Calculated properties

tetragonal Rb₂Cu₂TiS₄ (space group P4₂/mcm); r2SCAN0; enthalpy of formation: -1.33 eV per atom
barringerite (Fe₂P); r2SCANh; enthalpy of formation: -0.21 eV per atom [measured: formation enthalpy = -39 kcal/mol (298 K)]
sillenite-type Bi₁₂GeO₂₀; r²SCAN; enthalpy of formation: -1.36 eV per atom
monoclinic RbPb₂Cl₅ (space group P2₁/c); B3LYP; enthalpy of formation: -1.55 eV per atom